HF on an a-SiO2 surface with an OH density of 4.1 nm⁻² (molecularly adsorbed at 0.69 per nm²) was studied in r2SCAN+rVV10 (remark: this method missed its lab check; one small patch, and a learned potential made the glass; the surface is metastable, as it has a lower form), where its binding energy to the surface (negative if bound) equals -0.73 eV.

SiH2I2 adsorbed on H-terminated Si(100)-(2×1) with one H per dimer atom (molecularly adsorbed at 0.85 per nm²) was studied in r2SCAN+rVV10 (remark: not checked against measurements), where its binding energy to the surface (negative if bound) equals -0.37 eV.

CH3 adsorbed on RhSi(011) (MnP type, b < a < c setting) with Si termination was studied in optB88-vdW//rev-vdW-DF2 (remark: the same calculation in rev-vdW-DF2 missed its lab check), where its ΔE_ads (negative for stable adsorption) equals -2.62 eV and its formation energy relative to CH4(g) and H2(g) equals -0.21 eV.

Rh(MeCp)(chd) adsorbed on Rh(111) (chd: 1,3-cyclohexadiene) was studied in optB88-vdW//rev-vdW-DF2 (remark: the same calculation in rev-vdW-DF2 missed its lab check), where its ΔE_ads (negative for stable adsorption) equals -1.36 eV and its formation energy referenced to solid Rh and gas-phase CH4 and H2 equals 11.73 eV.